Simulation summary

1. Co2Ga2Ge (P-3m1, no. 164): r²SCAN density of states within about 0.2 eV of the Fermi energy 0.636 states/eV per atom
2. MgZnSiO4 (C2/m), B substituting for Si, 1 in 4: r²SCAN cell spin magnetic moment 1 μ_B, maximum local spin moment 0.274 μ_B
3. Ni3ZnAl2 (P4/mmm, no. 123), lead-for-aluminum substitution (PbAl), on 1 of 8 sublattice sites: GAM substitution energy E_sub 2.85 eV
4. Zr4IrPt (P4/mcc, no. 124), (101) surface, t_film = 6.3 Å: HSE calculated Eg 0.00 eV
5. CaPS3 (C2/m), sheet, 2 layers: rev-vdW-DF2 conduction band minimum below the vacuum level 4.45 eV
6. CrB-type NbB (Cmcm, no. 63), platinum-for-niobium substitution (PtNb), on 1 of 14 sublattice sites: r2SCAN+D3(BJ)+SOC substitution energy E_sub 2.50 eV
7. Sn4GeS5Se5 (Cm, no. 8): rVV10 electron effective mass m* 0.35 m0
8. Mg2CdHgTe4 (P3m1, no. 156), (11-20) surface, t_film = 11.4 Å: SOGGA conduction band minimum below the vacuum level 3.90 eV
9. HfZrSbAs (P-3m1, no. 164), neutral hafnium antisite on the antimony site (HfSb), 32 atoms per supercell: SOGGA11 density of states within about 0.4 eV of the Fermi energy 0.509 states/eV per atom
10. RhPt2Zn, slab model of the (100) surface, film thickness ca. 8 Å, Miller indices {110} in the underlying tetragonal lattice, Ir substitution at the outermost Pt positions: r²SCAN density of states within about 0.2 eV of the Fermi energy 1.089 states/eV per atom
11. HfSnS2Se2 (C2/m, no. 12), phosphorus-for-sulfur substitution (PS) (next to 3 Sn), on 1 of 8 sublattice sites: rVV10 (remark: doubtful: it relaxed to a cell whose proportions differ from the given one's by over 8%) substitution energy E_sub 2.01 eV
12. Nb2W2Mo3 (C2/m, no. 12), (100) surface, t_film = 14.9 Å: HSE03+SOC (remark: doubtful: it includes the strain energy of another functional's geometry) surface energy σ 3.39 J/m^2